Computed values

Within EV93, a (110) slab of Ga2AsBi (I-42d) (19.1-Å-thick slab) is found to have an ionization potential of 4.06 eV.
Within MS0, a (100) slab of Mg2Cd2HgTe5 (Imm2) (6.9-Å-thick slab) is found to have an ionization potential of 5.52 eV.
A (001) slab of GeO2 (C2/m) (10.5-Å-thick slab) was studied in r²SCAN, where its ionization potential equals 8.72 eV.
Within MS0, a (11-20) slab of SrSnS3 (R-3) (10.2-Å-thick slab) is found to have an ionization potential of 6.05 eV.
A (110) slab of K3Sb2 (C2/c) (6.4-Å-thick slab) was studied in r²SCAN, where its ionization potential equals 1.59 eV.
The (010) surface of K2W2O7 (P21/c) (13.7 Å film) was studied in LDA, where its ionization potential equals 5.90 eV.
A (010) slab of K2Li2HfSe4 (C2/m) (8.0-Å-thick slab) was studied in r²SCAN, where its ionization potential equals 4.54 eV.
Within HSE, a (110)-cut slab of SrCaSn (thickness ~11 Å, Pb replacing the outermost Ca atoms) is found to have an ionization potential of 3.67 eV.